Simulation summary

Within r2SCAN-D4//ωB97X-D3(BJ), gas-phase MoHCl4 fragmenting into MoCl4 and atomic hydrogen (remark: not checked against measurements) is found to have a bond dissociation energy at 0 K of 1.37 eV.

the reaction GeH2(OH)2(g) + e⁻ → GeH(OH)2⁺(g) + H⁻(g) + e⁻ was studied in ωB97M-V//ωB97X-D3(BJ) (remark: not checked against measurements), where its thermochemical threshold energy at 0 K equals 10.14 eV.

a KNbO3(001) thin-film capacitor (polar tetragonal P4mm phase) with TiN(001) electrodes at zero bias (short circuit) (17 cation planes thick, ending in KO, rock-salt TiN strained to fit the film, abrupt single-domain model, polarity named as it started) was studied in r2SCAN+rVV10 (remark: the same calculation in HSE06 missed its lab check; the electrode is strained by up to 6.0%; the film lost most of its polarization as it relaxed; carriers spilled into the film in r2SCAN+rVV10, so barriers and fields reflect a pinned band edge, not the interface; rough, as the potential in the film isn't linear), where its electron barrier (interface that the polarization points away from) equals -0.49 eV, its electron barrier (interface that the polarization points toward) equals -0.47 eV, its hole barrier (interface that the polarization points away from) equals 2.43 eV and its hole barrier (interface that the polarization points toward) equals 2.41 eV.

Within r2SCAN+rVV10//rev-vdW-DF2, CH3CH(CH3)NCHCH on Si-terminated NiSi2(111) (remark: the same calculation in rev-vdW-DF2 missed its lab check) is found to have a formation energy (against CH4(g), NH3(g) and H2(g)) of 4.25 eV.

An O atom (bonded to 3 Al at 1.78 to 2.06 Å; 2.2 Å from the defect's centre; 5.4 Å into the amorphous Al2O3 from the interface) at interstitial H (charge +1; 4.2 Å into the amorphous Al2O3 from the interface) in a stack of a-Al2O3/bixbyite In2O3(001) was studied in r2SCAN ΔSCF on HSE06 geometries (remark: atoms' shifts narrowly missed their lab check; one small model of the interface; includes a wider rearrangement of the stack), where its core-level O 1s binding-energy shift (relative to the same atom without the defect) equals 0.78 eV.

VF2 [P42/mnm] was studied in r2SCAN+rVV10//rev-vdW-DF2 (remark: has imaginary modes; open d shells are described poorly without a U; only collinear orders in a small cell were searched), where its net magnetic moment per formula unit equals 3 μB and its largest atomic moment equals 2.77 μB.

Aluminum atoms randomly occupying scandium lattice sites in scandium trialuminide [No. 221] (c = 5.8/100 per lattice site, or 23% relative to Sc sites only) was studied in LDA on PBEsol geometries, where its density of states at the Fermi level equals 0.40 states/(eV atom).

Within transition-state theory on r2SCAN+rVV10 (no better than guessing on published processes), the initial uptake of tetrakis(dimethylamido)molybdenum with no inhibitor on clean Ru(0001) compared with amorphous SiO2 with an OH density of 4.1 nm⁻² (precursor supplied at 10 Pa) (remark: this method missed its lab check on sticking probabilities; first steps on ideal surfaces, not a film's selectivity; one patch of a glass that a learned potential made; the slab has a lower form; this approach missed its lab check on selectivity; uptake on Ru(0001) may be too high; uptake on SiO2 may be too high) is found to have a log10 of the uptake rate on Ru(0001) over that on SiO2 (150 °C) of 0.0, a log10 of the uptake rate on Ru(0001) over that on SiO2 (250 °C) of 0.0 and a log10 of the uptake rate on Ru(0001) over that on SiO2 (350 °C) of 0.0.